Simulation summary

An arsenic dopant on a tellurium site in arsenopyrite-type RuSbTe (in the growth limit that most favours this defect) was studied in r²SCAN with HSE06 band edges, where its defect formation enthalpy with the Fermi energy at midgap equals 0.40 eV.
The oxygen vacancy in trigonal SrGeTeO₆ (P312) was studied in r²SCAN with HSE06 band edges (remark: further charges may be stable), where its emission bandwidth at 300 K for electron capture by a center of charge +1 equals 0.74 eV.